Within AM05, MgTe (F-43m) is found to have an electron effective mass of 0.17 m₀.